Calculated properties

cubic ordered Si<sub>0.5</sub>Ge<sub>0.5</sub> [F-43m], Ge primary knock-on atom (PKA), bonded to 4 Si, 144-atom cell at 0 K | r2SCAN molecular dynamics (remark: not checked against measurements) | mean threshold displacement energy (for any lasting damage, over 6 random directions): 19.3 eV | lowest threshold displacement energy (for any lasting damage, of 10 directions tried): 11.4 eV | mean threshold displacement energy (for a Frenkel pair, not necessarily of the struck atom, over 6 random directions): 24.8 eV | lowest threshold displacement energy (for a Frenkel pair, not necessarily of the struck atom, of 10 directions tried): 11.4 eV